crystal & space group & case & method & net moment [μB per atom] & expt. \\
\hline
MoMn & Cmmm & - & PBEsol & 0.65 & - \\
Fe5Ni & Cmmm & - & PBE & 2.01 & - \\
bcc Fe & Im-3m & - & PBEsol & 2.14 & saturation moment per atom 2.2 μB (bcc) \\
FeSb2 & - & (001) film, ca. 8 Å thick, outermost iron exchanged for cobalt & PBE & 0.35 & - \\
ordered CrI2.5Br0.5 & - & sheet & vdW-DF2 & 0.75 & - \\
Cd2MnS3(010) & Imm2, #44 & 12.1 Å thin film & PBEsol & 0.83 & - \\
KMnFeAs2 & Cmme & - & PBEsol & 0.54 & - \\
MnAl(110) & P4/mmm, #123 & 7.7 Å thin film & LDA & 1.34 & - \\